Computed values

At the PW91 level, Pt3PdGe2Si2 (space group Pm, no. 6) (8 GPa) shows a N(E) within ~0.2 eV of EF of 0.243 states/eV per atom.
According to DFT (PBE), Mo (space group Fm-3m) has a N(E) within ~0.2 eV of EF of 1.305 states/eV per atom and an average electron speed at the Fermi level of 5.301 10⁵ m/s.